Computed values

formula & space group & case & theory & remark & result \\
\hline
beta-Si3N4 & P63/m & V_{N}–H_{i}, charge -3, Cs symmetry, local vibrational mode: the highest of 2, mainly a stretch of Si-H & PBEsol at r2SCAN's lattice & - & harmonic wavenumber ν̃ 1642 cm-1 \\
bare Si(100), with buckled dimers (p(2×2)) & - & band of the N-C stretch of CH2 bonded to C and N (mixed with the rock of CH3 bonded to C; the lower in wavenumber of 2 such; 2 modes per cell) at the reacting site after the step Hf(NEtMe)4 → Hf(NEtMe)3* + NEtMe*, 1.2 nm² cell & rev-vdW-DF2 & the product may have lower forms & intensity-weighted centroid of the harmonic frequencies 834 cm-1 \\
α-cristobalite SiO2(101) with 4.9 single silanols per nm² & - & band of the O-H stretch of hydrogen-bonded OH bonded to Si (the lower in wavenumber of 2 such; one mode per cell) at the reacting site after the step O-SiH2I* + H2O → O-SiH2(OH)* + HI (earlier: SiH2I2 binds at O-H and loses I as HI), 1.6 nm² cell & r2SCAN+rVV10 & such values missed their lab check in r2SCAN+rVV10; the product may have lower forms & band position (harmonic approximation) 3440 cm-1; harmonic frequency of the deuterated isotopologue (D replacing H) 2507 cm-1 \\
m-HfO2 & - & V_{O}–H_{i}, charge -2, at a 4-fold site of O, C1 symmetry, local vibrational mode: the highest of 3 & HSE06 at r2SCAN's lattice & - & harmonic wavenumber ν̃ 1494 cm-1 \\